Simulation summary

Compound; Case; Method; Remark; Thermodynamic charge transition level ε(0/-2) referenced to the Al0.25Ga0.75N valence band maximum [eV]
Si₂=N• dangling bond with added F near the polar-face Si3N4/Al0.25Ga0.75N interface; Al0.25Ga0.75N(000-1)/a-Si3N4, N face, interface 2, distance 1.8 Å into a-Si3N4; r²SCAN; "one site in one model; a lower structure may be missing; the passivant doesn't stay bonded at the defect; the defect moves or rebonds away from this site; a nearby site is lower; a lower state of another sort isn't counted; the same calculation in HSE06 missed its lab check"; 1.07